At the WC level, FeGaIn (Pmmm) (no spin) (remark: doubtful: it includes the strain energy of another functional's geometry) shows a relative energy vs. the run started from ferromagnetic order of 7.83 meV per Fe atom.

At the AM05 level, La₂Fe₂O₃S₂ (I4/mmm) (spins alternating (101) planes) (remark: doubtful: it includes the strain energy of another functional's geometry) shows a relative energy vs. the run started from ferromagnetic order of 45.44 meV per Fe atom.